| Formula | Space group | Functional | Result |
|---|---|---|---|
| CuAg₅Au₂ | Pbam, #55 | r2SCAN | Cu 3d contribution to N(EF) in states per eV per Cu atom 0.093; Ag 4d contribution to N(EF) in states per eV per Ag atom 0.038; Au 5d contribution to N(EF) in states per eV per Au atom 0.085 |
| Li₂SiTe₃ | Cmc2₁, #36 | r2SCAN+rVV10 | E(VB) − E(VB−1) 0.21 eV |
| Cu₃FeSe₄ | Pmn2₁, #31 | r2SCAN | elastic constant C11 87.5 GPa; elastic constant C12 59.4 GPa; elastic constant C13 57.0 GPa; elastic constant C22 87.5 GPa; elastic constant C23 56.6 GPa; elastic constant C33 126 GPa |
| Ru₅Al₄Si | P4/mmm, #123 | r2SCAN | unscreened intraband plasma energy 7.09 eV; smallest principal Drude plasma energy ħω_p 6.26 eV; lowest bulk plasmon energy 23.41 eV; −ε′/ε″ (633 nm) 0.30; total solar absorptance of an opaque surface 35 %; luminous transmittance of a 10 nm thick film 60 % |
| SrSeF6 | R-3m | r2SCAN | E(VB) − E(VB−1) 2.06 eV |
| Y₅Ge₄ | Cmce, #64 | r2SCAN | dip position in the reflection spectrum 390 nm; R_min at the reflectivity dip 38 % |
| Ca₄IrZn | C2/c, #15 | r2SCAN | density of states at the Fermi energy 0.55 per eV per atom |
| ThCN | C2/m, #12 | r2SCAN shifted to the HSE06 gap | refractive index along the b axis at 589 nm 2.55; refractive index n at 26° from [100] (λ = 589 nm) 2.56; refractive index (589 nm, 21° from c) 2.78 |
| half-Heusler HfPdSn | F-43m | r2SCAN | elastic constant C11 205 GPa; elastic constant C12 101 GPa; elastic constant C44 74.9 GPa |
| Ba₂Ni₂Si | R3̄m, #166 | r2SCAN+rVV10 | mean Ba Bader volume 38.8 Å3; mean Ni Bader volume 16.0 Å3; mean Si Bader volume 18.2 Å3 |
| La3VN5 | I4/mcm | r2SCAN | V/N 15.0 Å3/atom |
| BaHo₂CoO₅ | Pnma, #62 | r2SCAN+U | principal EFG component Vzz at the Ba site 10.4 ×10²¹ V/m²; ηQ(Ba) 0.07; unsigned quadrupole coupling constant (QCC) of Ba 59.6 MHz; max. NQR freq. (Ba) 29.8 MHz; principal EFG component Vzz at the Co site 9.77 ×10²¹ V/m²; ηQ(Co) 0.53 |
| CaCo4Ge6 | I-42m | r2SCAN | Ca 3d contribution to N(EF) in states per eV per Ca atom 0.11; Co 3d contribution to N(EF) in states per eV per Co atom 0.58; Ge 4s contribution to N(EF) in states per eV per Ge atom 0.018; Ge 4p contribution to N(EF) in states per eV per Ge atom 0.17 |
| Cs3LiU2Te6 | C2/m | r2SCAN+rVV10 | calculated width of the forbidden gap in the insulating spin sub-band 2.26 eV |
| Co₅Ni₃ | I4̄m2, #119 | r2SCAN | total magnetic moment per atom 1.41 μB/atom |
| Hf₄AuC₂ | Cmcm, #63 | r2SCAN | ρλ product along the least favorable axis 37.1 ×10⁻¹⁶ Ω m² |
| La3PdSn3 | C2/m | r2SCAN | minimum Pd–Sn interatomic distance 2.73 Å; closest Sn–Sn contact distance 2.98 Å; minimum La–Sn interatomic distance 3.26 Å |
| C₆H₈N₄O₆S₂ | C2/c, #15 | r2SCAN+rVV10 | 2p orbital population per N atom (occupied states) 3.4; occupied N 2p band center relative to the valence band maximum -6.69 eV; 3p orbital population per S atom (occupied states) 1.8; occupied S 3p band center relative to the valence band maximum -6.73 eV |
| Sc₂AgAl | Fm3̄m, #225 | r2SCAN | 3d orbital population per Sc atom (occupied states) 1.8; centroid of the occupied Sc 3d PDOS (EF = 0) -1.72 eV; 4d orbital population per Ag atom (occupied states) 9.7; centroid of the occupied Ag 4d PDOS (EF = 0) -5.29 eV; 3p orbital population per Al atom (occupied states) 2.9; centroid of the occupied Al 3p PDOS (EF = 0) -2.03 eV |
| copper(II) monofluorophosphate (CuPO₃F) | P1̄, #2 | r2SCAN | elastic constant C11 189 GPa; elastic constant C12 27.8 GPa; elastic constant C13 23.5 GPa; elastic constant C22 54.3 GPa; elastic constant C23 16.3 GPa; elastic constant C33 32.2 GPa |
| Y₂ZrZn | P4/mmm, #123 | r2SCAN | V/N 25.3 Å3/atom |
| La₂Au₆Ge₃ | P6̄2m, #189 | HSE06 | calculated electronic band gap 0.00 eV |
| MgPtAu | Cm | r2SCAN | density of states at the Fermi energy 0.23 per eV per atom |
| LaAs₂P₃ | P2₁/m, #11 | r2SCAN | Re εr at 633 nm wavelength 18; imaginary relative permittivity (2nk) at 633 nm 9.6 |